First-principles data

CaTaFe4 [F-43m], neutral Fe-on-Ta antisite, 24-atom cell, from the pure elements by DFT-PBEsol -> formation energy 0.98 eV
RuMoV2 [Fm-3m], neutral Mo-on-Ru antisite defect, 32-atom cell, from the pure elements by DFT (LDA) (remark: doubtful: it includes the strain energy of another functional's geometry) -> formation energy 0.20 eV
Co2GeSi [P21], neutral Co-on-Si antisite defect (next to 7 Co, 5 Ge and 1 Si), 32-atom cell, from the pure elements by SevenNet-l3i5 (machine-learned potential) -> formation energy 1.26 eV
ZnMg3O4 [Cmmm], neutral missing Zn atom, 32-atom cell, from the pure elements by DFT-PBEsol -> formation energy 5.32 eV
Hf2TiC3 [P-3m1], neutral C interstitial, 24-atom cell, from the pure elements by RPBE (remark: doubtful: it includes the strain energy of another functional's geometry) -> formation energy 3.25 eV
Ga4Se3S [P3m1], neutral Se vacancy (site 3 of 3), 32-atom cell, from the pure elements by SevenNet-0+D3(BJ) (machine-learned potential) -> formation energy 2.30 eV
Zr2HfCN2 [P3m1], neutral Hf-on-Zr antisite defect (next to 6 N), 24-atom cell, from the pure elements by DFT-r2SCAN -> formation energy -0.08 eV
AgCu3O2 [R-3m], neutral H interstitial, 24-atom cell, from the pure elements by DFT-r2SCAN -> formation energy 0.90 eV
Fe6CoPt [R-3m], neutral missing Fe atom (next to 3 Co, 10 Fe and 1 Pt), 32-atom cell, from the pure elements by DFT-PBEsol -> formation energy 2.24 eV
Zn3MgO4 [Pm], neutral missing O atom (site 4 of 4), 32-atom cell, from the pure elements by DFT-PBE (remark: doubtful: it includes the strain energy of another functional's geometry) -> formation energy 4.38 eV
Sn3Mg2O8 [P63mc], neutral missing O atom (next to 3 Sn), 26-atom cell, from the pure elements by DFT-PBE -> formation energy 3.77 eV
Ca3GeO [Imma], neutral H interstitial, 30-atom cell, from the pure elements by DFT-PBEsol -> formation energy 0.45 eV